Calculated properties

[r2SCAN+rVV10] Sr(NH2)2 (space group P21/c, No. 14): ρ = 2.52 g/cc, decomposition energy ΔEd (compound minus competing phases) = -91 meV atom⁻¹, cohesive energy Ec = 3.66 eV/atom [measured: Sr(NH2)2 (anatase type, I41/amd): density 2.45 g/cm³ (pycnometry)]
[linear response in r2SCAN] TiNbC2 (space group R-3m): λep = 0.57
[r²SCAN] ScSbS (space group P21/m, No. 11): ρ = 4.44 g/cc, cohesive energy Ec = 4.55 eV/atom, Fermi-level density of states = 0.153 per eV per atom
[r²SCAN] MgBeSe2 (space group I-42d), temperature: 300, grain: 20: largest principal value of the r2SCAN BTE lattice thermal conductivity tensor at 300 K = 19.81 W m-1 K-1, mean κ_lat at 300 K with no phonon–isotope scattering (r2SCAN phonon BTE) = 20.83 W m-1 K-1, four-phonon contribution to the total scattering rate of heat-carrying phonons at 300 K (BTE, r2SCAN) = 7.2 %, thermal-conductivity-weighted median phonon mean free path at 300 K from r2SCAN BTE calculations = 118.4 nm, κ_lat along the a axis at 300 K from the phonon Boltzmann equation in r2SCAN = 19.81 W m-1 K-1, κph(300 K) parallel to b from the Peierls–Boltzmann equation at the r²SCAN level = 19.81 W m-1 K-1